With r2SCAN meta-GGA, we obtain for orthorhombic CaGa2S4 (space group Fddd, orthorhombic) (at 300 K) a cubic-to-harmonic force ratio in percent at classical thermal displacements of 17, a percentage share of four-phonon interactions in the scattering of heat-conducting phonons of 6 and an off-diagonal contribution to lattice thermal conductivity in percent of 18.
With r2SCAN meta-GGA, we obtain for monoclinic Ca3Al2As4 (space group C2/c, monoclinic) a vibrational contribution to the free energy at 50 K of 34 meV per atom, a vibrational contribution to the free energy at 100 K of 30 meV per atom, a vibrational contribution to the free energy at 200 K of 13 meV per atom, a vibrational contribution to the free energy at 298 K of -16 meV per atom, a vibrational contribution to the free energy at 600 K of -145 meV per atom and a vibrational contribution to the free energy at 1000 K of -375 meV per atom.
With r2SCAN meta-GGA, we obtain for Pb2Ge(SeO3)4 (space group P21/c) a vibrational contribution to the free energy at 50 K of 64 meV per atom, a vibrational contribution to the free energy at 100 K of 61 meV per atom, a vibrational contribution to the free energy at 200 K of 49 meV per atom, a vibrational contribution to the free energy at 298 K of 29 meV per atom, a vibrational contribution to the free energy at 600 K of -70 meV per atom and a vibrational contribution to the free energy at 1000 K of -255 meV per atom.
Calculations on orthorhombic MgAlCrO4 (space group Imma, orthorhombic) (at 300 K) with r2SCAN+U yield a frequency ω at which the normalized cumulative κ_L reaches 50% of 108 cm-1 and a frequency ω at which the normalized cumulative κ_L reaches 90% of 255 cm-1.
Calculations on tetragonal ThNBr (space group P4/nmm, tetragonal) with r2SCAN+rVV10 yield an E_f of -2.3 eV/atom.
With r2SCAN meta-GGA, we obtain for Nb2RuPtSn2 (space group I-42d) (at 600 K) a frequency ω at which the normalized cumulative κ_L reaches 50% of 54 cm-1 and a frequency ω at which the normalized cumulative κ_L reaches 90% of 139 cm-1.
With r2SCAN + SOC, we obtain for holes in rhombohedral Bi2GeSe4 (space group R-3m, rhombohedral) (remark: The undoped crystal's own electrons and holes change the coefficient by 10 μV/K or more up to 10¹⁹ per cm³ at 600 K and up to 10²⁰ at 900 K, and the second set's often at heavier doping and lower temperature too. Those values hang on the gap, and on giving electrons and holes the same relaxation time. r2SCAN usually makes a gap too narrow. HSE06 gives these bands a gap of 0.33 eV) a maximum power factor per unit relaxation time (PF/τ) at 300 K of 30 ×10¹⁰ W/(m K² s), a maximum power factor per unit relaxation time (PF/τ) at 600 K of 71 ×10¹⁰ W/(m K² s) and a maximum power factor per unit relaxation time (PF/τ) at 900 K of 92 ×10¹⁰ W/(m K² s).
With r2SCAN+rVV10, we obtain for orthorhombic Ca3Se2S (space group Immm, orthorhombic) (at 300 K) a lattice component of thermal conductivity (κ_l) of 11 W/(m·K), a lattice thermal conductivity κ_pure of isotopically pure material of 12 W/(m·K), a κ_L at 100 nm grain size of 6.6 W/(m·K), a phononic thermal diffusivity of 7.3 mm²/s, a C_V per unit volume of 1.57 MJ/(m³ K) and a specific-heat-weighted anharmonic phonon linewidth in percent of frequency of 0.80.
Calculations on conduction-band electrons in triclinic SbSeS5 (space group P1, triclinic) with HSE06 + SOC yield a maximum power factor per unit relaxation time (PF/τ) at 300 K of 8.4 ×10¹⁰ W/(m K² s), a maximum power factor per unit relaxation time (PF/τ) at 600 K of 14 ×10¹⁰ W/(m K² s) and a maximum power factor per unit relaxation time (PF/τ) at 900 K of 17 ×10¹⁰ W/(m K² s).
Calculations on aeschynite-type YCrWO6 (at 600 K) with r2SCAN+U yield a single-grain lattice thermal conductivity κ_l (a axis, 100 nm grain) of 2.6 W/(m·K), a grain-interior phonon thermal conductivity parallel to b at 100 nm grain size of 3.0 W/(m·K) and a phonon thermal conductivity in the c direction inside one 100 nm grain of 3.9 W/(m·K).
With r2SCAN+rVV10, we obtain for Sr3Ca3As4P2 (space group P-62m) a 298 K rms displacement ⟨u_c²⟩^(1/2) of strontium atoms of 0.092 Å, a square root of the mean-square displacement (MSD) of Sr along an axis normal to c at 298 K of 0.093 Å, a 298 K rms displacement ⟨u_c²⟩^(1/2) of calcium atoms of 0.099 Å, a square root of the mean-square displacement (MSD) of Ca along an axis normal to c at 298 K of 0.096 Å, a 298 K rms displacement ⟨u_c²⟩^(1/2) of arsenic atoms of 0.089 Å and a square root of the mean-square displacement (MSD) of As along an axis normal to c at 298 K of 0.099 Å.
With r2SCAN meta-GGA, we obtain for orthorhombic AgPd2(PO4)2 (space group Fddd, orthorhombic) (remark: may be too low, without LO-TO splitting) a highest phonon frequency ω_max of 1052 cm-1.
Calculations on orthorhombic Ag2GeSeS2 (space group Cmc2_1, orthorhombic) with r2SCAN + SOC (remark: The undoped crystal's own electrons and holes change the coefficient by 10 μV/K or more up to 10¹⁹ per cm³ at 900 K, and the second set's often at heavier doping and lower temperature too. Those values hang on the gap, and on giving electrons and holes the same relaxation time. r2SCAN usually makes a gap too narrow. HSE06 gives these bands a gap of 1.45 eV) yield an intrinsic S at T = 600 K (DOS scattering model) of -635 μV/K and an intrinsic S at T = 900 K (DOS scattering model) of -408 μV/K.
With r2SCAN meta-GGA, we obtain for orthorhombic BaAl4O7 (space group Pnma, orthorhombic) (at 600 K) a frequency ω at which the normalized cumulative κ_L reaches 50% of 286 cm-1 and a frequency ω at which the normalized cumulative κ_L reaches 90% of 614 cm-1.
Calculations on conduction-band electrons in rhombohedral NaTbSe2 (space group R-3m, rhombohedral) with r2SCAN + SOC yield a thermoelectric power (TEP) at 300 K with doping of 1e+18 per cubic centimetre of -525 μV/K, a thermoelectric power (TEP) at 300 K with doping of 1e+19 per cubic centimetre of -329 μV/K, a thermoelectric power (TEP) at 300 K with doping of 1e+20 per cubic centimetre of -148 μV/K and a thermoelectric power (TEP) at 300 K with doping of 1e+21 per cubic centimetre of -40 μV/K.
With r2SCAN meta-GGA, we obtain for MnPt (space group P4/mmm) a temperature derivative of thermal pressure in the a direction at 300 K of 5.7 MPa/K, a thermal pressure coefficient along the b axis at 300 K of 5.7 MPa/K and a thermal pressure coefficient along the c axis at 300 K of 5.2 MPa/K.
With r2SCAN and HSE06, we obtain for wurtz-kesterite Ag2FeSiS4 a C11 of 112 GPa, a C12 of 51.3 GPa, a C13 of 51.0 GPa, a C22 of 87.3 GPa, a C23 of 53.0 GPa and a C33 of 88.0 GPa.
With r2SCAN meta-GGA, we obtain for wurtzite GaP (space group P6_3mc, hexagonal) (at 300 K) a cubic-to-harmonic force ratio in percent at classical thermal displacements of 15, a percentage share of four-phonon interactions in the scattering of heat-conducting phonons of 19 and an off-diagonal contribution to lattice thermal conductivity in percent of 0.00.
With r2SCAN meta-GGA, we obtain for monoclinic GaSi3C3N (space group Pm, monoclinic) a wavenumber of the most intense Raman band of 707 cm-1, an area percentage of the strongest Raman peak of 16, an absolute Raman scattering efficiency of the strongest line of 32 ×10⁻⁹ per cm per sr, a spectrally integrated Raman efficiency (all bands) of 210 ×10⁻⁹ per cm per sr and an average electronic dielectric constant of 6.26.
With r2SCAN meta-GGA, we obtain for tetragonal Ca4ZnO5 (space group I4, tetragonal) a Fröhlich coupling constant α for electrons of 2.22, an electron polaron binding energy of 138 meV, a polaron mass for electrons of 0.68 m_0 and a mean longitudinal optical phonon energy of 60 meV.
With r2SCAN and PBEsol+U, we obtain for monoclinic Mn2Hf3S8 (space group C2/m, monoclinic) a band center of the strongest IR absorption of 180 cm-1, an integrated molar absorption coefficient of the strongest IR band of 2619 km/mol, an IR intensity summed over all modes of 8083 km/mol and a highest polar LO phonon frequency of 367 cm-1.
Calculations on Ruddlesden-Popper Rb3Cd2Cl7 with r2SCAN+rVV10 (remark: has imaginary modes) yield a min. phonon freq. (imag. as negative) of -33 cm-1, a highest phonon frequency ω_max of 307 cm-1 and a frequency of the uppermost LO branch as q → 0 of 291 cm-1.
With r2SCAN+U, we obtain for orthorhombic NaUO3 (space group Pnma, orthorhombic) a vibrational contribution to the free energy at 50 K of 50 meV per atom, a vibrational contribution to the free energy at 100 K of 48 meV per atom, a vibrational contribution to the free energy at 200 K of 35 meV per atom, a vibrational contribution to the free energy at 298 K of 13 meV per atom, a vibrational contribution to the free energy at 600 K of -92 meV per atom and a vibrational contribution to the free energy at 1000 K of -290 meV per atom.
With r2SCAN+rVV10, we obtain for tetragonal AgAuGa2Te4 (space group I-4, tetragonal) a 298 K rms displacement ⟨u_c²⟩^(1/2) of silver atoms of 0.172 Å, a square root of the mean-square displacement (MSD) of Ag along an axis normal to c at 298 K of 0.174 Å, a 298 K rms displacement ⟨u_c²⟩^(1/2) of gold atoms of 0.192 Å, a square root of the mean-square displacement (MSD) of Au along an axis normal to c at 298 K of 0.203 Å, a 298 K rms displacement ⟨u_c²⟩^(1/2) of gallium atoms of 0.121 Å and a square root of the mean-square displacement (MSD) of Ga along an axis normal to c at 298 K of 0.122 Å.